According to LAK on r2SCAN geometries, a Ga atom (bonded to 4 O; 3.34 Å from the defect) at an O vacancy (charge 0; the missing O was bonded to 2 In and 1 Ga; nearest metals Ga at 1.4 Å, In at 2.1 Å, In at 2.5 Å, Ga at 2.9 Å and Ga at 3.3 Å) in amorphous In-Ga mixed oxide with a molar In-to-Ga ratio of 1:2 (remark: such values missed their lab check; a learned potential made the glass) has a ⁷¹Ga quadrupolar coupling constant C_Q of 22.5 MHz.